NaNO2 [#44]
functional: AM05
calculated band gap: 2.40 eV
experiment: optical gap 3.14 eV (single crystal, 298 K, approximate, optical absorption edge)

CuHf2ZrN [#123]
functional: mBEEF
calculated band gap: 0.00 eV